Simulation summary

compound, space group, method, formation energy from the elements [eV/atom]
WPd5Cu4, P4/mmm, r2SCAN, -0.08
Ca5Ag3, P63/mcm, r2SCAN, -0.22
ScMg3Ag, C2/m, r2SCAN, -0.04
KCa3SbO6, R-3c, r2SCAN, -2.50
Ba3DyRhO6, R-3c, r2SCAN, -2.77
SrPdPtGe2, I-4m2, r2SCAN, -0.77
LaMgCu17, R3m, r2SCAN, -0.03
ZnGe2F6, C2/c, r2SCAN, -2.25
Ba2CoO4, Cmcm, r2SCAN+U, -2.14
ScNb3C4, Cmmm, r2SCAN, -0.73
KCo(CO3)(PO4), P-1, r2SCAN+U, -1.80
HfCuAl, Amm2, r2SCAN, -0.38
LuPuSe2, R-3m, r2SCAN, -1.90
Ba3Zn4Ga2, C2/m, r2SCAN, -0.31
TlAg2CaF8, P2/m, r2SCAN, -2.24
Sr3Pt4As4, Pmmm, r2SCAN, -1.01
HfRh6Zn5, Cmmm, r2SCAN, -0.62
ScV3Ru4, P4/mmm, r2SCAN, -0.39
Ra2CePdO6, Fm-3m, r2SCAN, -2.51
Ba4Mg3, R-3m, r2SCAN, 0.01
La3RhPt2Sn3, P-62m, r2SCAN, -1.13
Zr3Cu4P2, P-62m, r2SCAN, -0.74
HfTaW14, Cmmm, r2SCAN, -0.02
Sr2ScPuO6, P21/c, r2SCAN, -3.38